Compound & System & Functional & Remark & Shortest Hf-O bond distance [Å] & Largest bond length d(Hf–O) [Å] & Hf(surface)-N(adsorbate) bond distance [Å] \\
\hline
hydroxylated monoclinic HfO2(-111), with 2.3 terminal OH and 2.3 bridging OH per nm² & surface Hf atom (bonded to 6 O, and to N of the adsorbate; 1.8 Å below the adsorbate-free surface's top heavy atom; one of 2 alike) beside reacted Hf(NMe2)4 (split into C6H18HfN3 (on Hf and O) and C2H7N (with H from the slab, with no bond to the surface)), coverage 0.76 per nm² & r2SCAN+rVV10 & other products may be lower & 2.09 & 2.27 & 2.35 \\